Calculated properties

gold bismuth sulfide Au3BiS4 in I-42m, no. 121; PET-OMAD-S (machine-learned potential); enthalpy of formation: 0.06 eV/atom
intermetallic Ti2ZrAl6 in P6/mmm, no. 191; PBEsol+SOC (remark: doubtful: it includes the strain energy of another functional's geometry); enthalpy of formation: -0.34 eV/atom
intermetallic Sr2Ag in I4/mmm, no. 139; r2SCAN+D4; enthalpy of formation: -0.13 eV/atom
magnesium metastannate in P21/m, no. 11; r2SCAN+rVV10; enthalpy of formation: -2.19 eV/atom
intermetallic YNi3Ag2 in P6/mmm, no. 191; r2SCAN+rVV10; enthalpy of formation: -0.04 eV/atom
tungsten ruthenium germanide WRu2Ge in P4/mmm, no. 123; optB86b-vdW; enthalpy of formation: -0.08 eV/atom
intermetallic Ti3Pd in I4/mmm, no. 139; PET-MAD-S 1.6 (machine-learned potential); enthalpy of formation: -0.26 eV/atom
zinc lead sulfide ZnPb2S3 in Immm, no. 71; MACE-MPA-0 (machine-learned potential); enthalpy of formation: -0.45 eV/atom